DFT results

1. monoclinic IrN₂ (iridium pernitride) [P2₁/c], (010) facet, slab thickness = 4.9 Å: rMS-RPBEl (remark: doubtful) workfunction 5.5 eV
2. tetragonal CoNi₄ [I4/m], (110) facet, slab thickness = 7.8 Å: r2SCAN+rVV10 net magnetic moment μ 1.0 μB/atom
3. monoclinic InGa₂TeSe₂ [Cm]: r2SCAN+D3(BJ) hole effective mass (harmonic mean over directions) 0.261 m_e
4. monoclinic Nb₂TaW₆ [C2/m]: HISS mean density of states in a window of roughly ±0.4 eV centred on E_F 0.409 states/eV per atom
5. cubic SrIrSi [P2₁3]: DFT-LDA mean density of states in a window of roughly ±0.4 eV centred on E_F 0.593 states/eV per atom
6. Sn3PtS7Te [R3m], Nb substituting for Pt, 1 in 4: SevenNet-0 (machine-learned potential) substitutional energy -2.4 eV
7. orthorhombic CaSn₂S₅ [Pmmn], freestanding sheet, 2 monolayers: HSE06+D3(BJ) ionization potential 7.0 eV
8. tetragonal MgMn₂Pd₅ [I4/mmm], neutral palladium vacancy (next to 2 Mg, 4 Mn and 6 Pd), 32-atom supercell, elemental reference states: HSE (remark: doubtful: it includes the strain energy of another functional's geometry) defect formation enthalpy ΔH_f 1.8 eV
9. orthorhombic FeSO₄ (ferrous sulfate) [Pmn2₁], (100) facet, slab thickness = 8.9 Å: GAM (remark: not the ground state) largest atomic spin magnetic moment 3.664 μB
10. trigonal Ru₃Rh₂Co₇ [P3m1]: MACE-MPA-0 (machine-learned potential) K_0 225 GPa
11. Si4C [C2/m], neutral C vacancy, 30-atom cell, Si-rich: r²SCAN defect formation enthalpy ΔH_f 1.3 eV
12. orthorhombic CoCuPt₂NiAl₅ [Amm2]: r²SCAN VRH Poisson's ratio 0.351, aggregate compressional wave velocity V_P 5.264 km s⁻¹, transverse acoustic velocity v_T in polycrystalline form 2.519 km s⁻¹, Debye temperature Θ_D from the average sound velocity 357.8 K
13. Cs2CuAuCl2Br4 [I4/mmm], (100) surface, 11.2 Å film: r²SCAN ionization potential 5.9 eV
14. orthorhombic TaW₃S₂Se₆ [Pmm2], neutral selenium vacancy (site 1 of 3), calculated in a cell of 24 atoms: DFT-LDA mean density of states in a window of roughly ±0.4 eV centred on E_F 0.383 states/eV per atom
15. orthorhombic MnFe₂Ni₃ [Amm2], (010) facet, slab thickness = 6.9 Å: GGA-PBEsol mean density of states in a window of roughly ±0.2 eV centred on E_F 1.195 states/eV per atom, spin polarisation near the Fermi level -34.38 %, largest atomic spin magnetic moment 3.671 μB
16. MgLa2VO6 [R-3], (11-20) surface, 5.5 Å film: HISS (remark: doubtful: this k-mesh is coarse for a metal) ionization potential 6.1 eV
17. monoclinic ordered Sn₀.₁₈₇₅Si₀.₈₁₂₅ [Cm], neutral silicon vacancy (site 5 of 13), Si-rich case, periodic cell with 32 atoms: r2SCAN+rVV10 (remark: doubtful: it includes the strain energy of another functional's geometry) defect formation enthalpy ΔH_f 1.9 eV
18. orthorhombic Si₄C₃Ge [Pmc2₁], (110) facet, slab thickness = 8.6 Å: HSE electron affinity (EA) 4.0 eV
19. trigonal HfTaSi₂C₄ [P3m1], (112̄0) facet, slab thickness = 4.9 Å: r2SCAN+SOC (remark: doubtful: it includes the strain energy of another functional's geometry) γ_surf 2.0 J/m²
20. trigonal HfZrPtTe₆ [P3m1]: DFT-LDA mean density of states in a window of roughly ±0.4 eV centred on E_F 0.308 states/eV per atom
21. rhombohedral Rh₂NiAl₄ [R3̄m], (101̄1) facet, slab thickness = 14.1 Å: TM (remark: doubtful: it includes the strain energy of another functional's geometry) γ_surf 2.3 J/m²
22. Li (lithium), thin film exposing the (0001) face, approximately 15 Å thick: DFT-LDA workfunction 3.4 eV
23. hexagonal diamond silicon, substitutional cadmium, on 1 of 48 sublattice sites: TASK (remark: doubtful: the moment doesn't fit the electron count, so bands are partly filled on this k-mesh) M_tot per cell 1.302 μB, largest atomic spin magnetic moment 0.087 μB
24. orthorhombic ordered Mg₀.₅Cd₀.₅O [Pmmn], (010) facet, slab thickness = 9.0 Å: HSEsol ionization potential 5.8 eV
25. zinc-blende indium antimonide [F4̄3m], substitutional gadolinium on the indium site, 6.25% Gd-doped: GGA-PBEsol unit cell dimension a 6.555 Å, average distance from the dopant site to its 4 nearest neighbors 2.982 Å, relative variation of the volume per atom 1.600 %
26. tetragonal BaMg₂AgGe [I4mm]: DFT-LDA mean density of states in a window of roughly ±0.4 eV centred on E_F 0.444 states/eV per atom
27. tetragonal PdNiGe [P4/nmm], substitutional silicon on the germanium site, on 1 of 8 sublattice sites: HSE mean density of states in a window of roughly ±0.4 eV centred on E_F 0.141 states/eV per atom
28. PdPtSb2 [P-3m1], neutral Pd-on-Sb antisite, 36-atom cell: rev-vdW-DF2 mean density of states in a window of roughly ±0.4 eV centred on E_F 0.509 states/eV per atom
29. tetragonal Ca₂Mg₅Y [I4/mmm], neutral calcium vacancy, calculated in a cell of 32 atoms: HSE12s mean density of states in a window of roughly ±0.4 eV centred on E_F 0.622 states/eV per atom
30. tetragonal NaMnBi [P4/nmm], substitutional germanium on the bismuth site, on 1 of 8 sublattice sites: r²SCAN calculated widest band gap in the vicinity of the Fermi level 0.441 eV, calculated energy gap between occupied and unoccupied states 0.000 eV
31. Nb2Ni7 [C2/m]: GGA-PBEsol K_0 240 GPa
32. monoclinic V₃NiO₈ [C2]: GGA-PBEsol unit cell dimension a 8.166 Å, b-axis length 8.212 Å, unit cell dimension c 7.602 Å